Within r²SCAN+rVV10, an isolated slab with 5 metal-atom layers built from bulk P21/c HfO2 in the (111) orientation (after adsorption of 5 H2O per 49 Å² on each of the two surfaces) (remark: not checked against measurements) is found to have an avg. M–OH bond length (surface OH, bound to 2 cations) of 2.12 Å, a Bader group charge averaged over surface OH species with 2-fold cation coordination of -0.68 e, a mean Bader charge on H2O at the surface with no bonds to cations of -0.02 e, a mean surface M–(μ_1-H2O) distance of 2.33 Å and a net Bader charge averaged over surface H2O units each bonded to 1 metal ion of 0.01 e. Within r²SCAN+rVV10, a free-standing (-111) film of 2 cation layers cut from monoclinic (P21/c) ZrO2 (with 4 H2O taken up on each face per 44 Å² cell) (remark: not checked against measurements) is found to have an avg. M–OH bond length (surface OH, bound to 2 cations) of 2.20 Å, a Bader group charge averaged over surface OH species with 2-fold cation coordination of -0.71 e, a mean Bader charge on H2O at the surface with no bonds to cations of -0.02 e, a mean surface M–(μ_1-H2O) distance of 2.37 Å and a net Bader charge averaged over surface H2O units each bonded to 1 metal ion of 0.00 e. an isolated slab with 6 metal-atom layers built from bulk P21/c Hf0.5Zr0.5O2 in the (100) orientation (Hf/Zr alternating plane by plane, after adsorption of 2 H2O per side per 27 Å² cell) was studied in r²SCAN+rVV10 (remark: not checked against measurements), where its avg. M–OH bond length (surface OH, bound to 2 cations) equals 2.12 Å, its Bader group charge averaged over surface OH species with 2-fold cation coordination equals -0.67 e, its mean surface M–(μ_1-H2O) distance equals 2.21 Å and its net Bader charge averaged over surface H2O units each bonded to 1 metal ion equals -0.01 e.